| compound | symmetry | system | method | remark | result |
|---|---|---|---|---|---|
| Ni₂O₆Sr₃ | R3̄c | temp. 600 K | r²SCAN+U | - | 50% quantile of the κ_L-weighted phonon frequency distribution 62 cm⁻¹; 90% quantile of the κ_L-weighted phonon frequency distribution 197 cm⁻¹ |
| Cu3TaTe3S | R3m | at 300 K | r²SCAN+rVV10 | - | percentage ratio of third-order to harmonic forces under classical thermal sampling 18; percentage contribution of four-phonon processes to the scattering of heat-carrying phonons 8; percentage of lattice thermal conductivity from wave-like tunnelling 1 |
| Cu₂LaO₄ | C2/c | - | r²SCAN and HSE06 | - | static ε_r 13.5 |
| Cu2GaAlSe4 | I-4 | holes | r²SCAN + spin-orbit coupling | The undoped crystal's own electrons and holes change the coefficient by 10 μV/K or more up to 10¹⁸ per cm³ at 900 K, and the second set's often at heavier doping and lower temperature too. Those values hang on the gap, and on giving electrons and holes the same relaxation time. r2SCAN usually makes a gap too narrow. HSE06 gives these bands a gap of 1.73 eV | (PF/τ)_max (300 K) 14 ×10¹⁰ W/(m K² s); (PF/τ)_max (600 K) 41 ×10¹⁰ W/(m K² s); (PF/τ)_max (900 K) 62 ×10¹⁰ W/(m K² s) |
| S₅Sr₂ZnZr | Cmc2₁ | temp. 300 K | r²SCAN | - | median MFP of heat-carrying phonons 12 nm; median heat-carrier speed 2.2 km/s; median τ_ph (heat carriers) 5.7 ps |
| As₂Cu₃K₃ | R3̄m | - | r²SCAN | - | electronic dielectric constant 7.05; ε_0 − ε_∞ 4.27; optical index n 2.66; birefringence 0.438; reflectance in the transparent region below the gap 0.205; electronic polarizability α_e 31.2 Å³ per formula unit |
| Mg2CdTe3 | Cc | at 300 K | r²SCAN+rVV10 | - | phononic part of the thermal conductivity 4.5 W/(m·K); κ_L (isotopically pure) 4.6 W/(m·K); lattice thermal conductivity at a grain size of 100 nm 2.0 W/(m·K); thermal diffusivity of the lattice 3.8 mm²/s; isochoric heat capacity per unit volume 1.17 MJ/(m³ K); heat-capacity-weighted relative anharmonic linewidth (% of phonon frequency) 1.2 |
| BLiO₄Si | I4̄ | temp. 300 K | r²SCAN | - | percentage ratio of third-order to harmonic forces under classical thermal sampling 12; percentage contribution of four-phonon processes to the scattering of heat-carrying phonons 6; percentage of lattice thermal conductivity from wave-like tunnelling 1 |
| B₂K₂S₇ | C2/c | - | r²SCAN | - | avg. on-site spring constant k of K 25 N/m; avg. on-site spring constant k of B 267 N/m; avg. on-site spring constant k of S 184 N/m |
| GeNbRh | F4̄3m | - | r²SCAN | signs depend on the cell's orientation | piezoelectric stress constant (e14) -0.12 C/m2 |
| CdC2H3PO3·H2O | Pmn21 | - | r²SCAN+rVV10 | without LO-TO splitting | highest phonon wavenumber at q = 0 (without LO–TO splitting) 3519 cm⁻¹ |
| K2Co3V2O8(OH)2 | C2/m | at 300 K | r²SCAN+U | - | phonon frequency below which 50% of the heat is carried for a grain size of 100 nm 64 cm⁻¹; phonon frequency below which 90% of the heat is carried for a grain size of 100 nm 181 cm⁻¹ |
| Al₄O₁₂Sb₂Sr | I4/m | - | r²SCAN | - | mass-specific isochoric heat capacity at 298 K 0.512 J g⁻¹ K⁻¹ |
| Sr2MgAs2 | Cmc21 | - | r²SCAN and r²SCAN+rVV10 | - | highest polar longitudinal optical phonon frequency 308 cm⁻¹ |
| ordered Bi₂Te₂.₅S₀.₅ | Cm | - | HSE06 + spin-orbit coupling | - | intrinsic Seebeck coefficient along the direction of highest electrical conductivity at 300 K -27 uV/K; intrinsic Seebeck coefficient along the direction of highest electrical conductivity at 600 K -24 uV/K; intrinsic Seebeck coefficient along the direction of highest electrical conductivity at 900 K -23 uV/K; undoped Seebeck coefficient along the second-best conducting direction at 300 K -31 uV/K; undoped Seebeck coefficient along the second-best conducting direction at 600 K -42 uV/K; undoped Seebeck coefficient along the second-best conducting direction at 900 K -42 uV/K |
| Ba2GeAs2 | P21/c | - | r²SCAN + spin-orbit coupling | The undoped crystal's own electrons and holes change the coefficient by 10 μV/K or more up to 10¹⁸ per cm³ at 600 K and up to 10¹⁹ at 900 K, and the second set's often at heavier doping and lower temperature too. Those values, of which some even have their sign reversed, hang on the gap, and on giving electrons and holes the same relaxation time. r2SCAN usually makes a gap too narrow. HSE06 gives these bands a gap of 0.91 eV | intrinsic Seebeck coefficient at 600 K with DOS scattering -29 uV/K; intrinsic Seebeck coefficient at 900 K with DOS scattering -133 uV/K |